## Bi2InS4I (C2/m), (010) surface, 3.9 Å film
HISS+SOC results
EA: 4.4 eV

## V2W (Fd-3m), Cr substituting for V, 1 in 16
r²SCAN results
N(E) within ~0.4 eV of E_F: 0.688 states/eV per atom